When YScIn2N4 (P2/m) is calculated with r2SCAN meta-GGA, the shortest distance from N to its first shell of neighbours is 2.295 Å and the longest distance from N to its first shell of neighbours is 2.390 Å.

We ran r2SCAN meta-GGA on Y4HfZrN6 (C2/m) and found that its shortest distance from N to its first shell of neighbours is 2.276 Å and its longest distance from N to its first shell of neighbours is 2.486 Å.

We ran r2SCAN meta-GGA on YScAl2N4 (P2/m) and found that its shortest distance from N to its first shell of neighbours is 2.090 Å and its longest distance from N to its first shell of neighbours is 2.310 Å.

We ran r2SCAN meta-GGA on ScInGa2N4 (P2/m) and found that its shortest distance from N to its first shell of neighbours is 2.125 Å and its longest distance from N to its first shell of neighbours is 2.286 Å.